Simulation summary

barium zinc oxide (R-3m), at 3 GPa by DFT-HSE06 => theoretical minimum direct energy gap 4.736 eV
Ba2TlTaO6 (Fm-3m), -1.6% uniaxial strain along [001] by r²SCANh => theoretical minimum direct energy gap 4.105 eV, strain energy 2.442 meV/atom, uniaxial tensile stress (negative in compression) -3.061 GPa
Sr2Mg3O5 (Immm), +0.8% uniaxial strain along [001] by DFT-r2SCAN => theoretical minimum direct energy gap 2.455 eV
Mg2CdZn2Te5 (I-4m2) by OFR2 => theoretical minimum direct energy gap 1.666 eV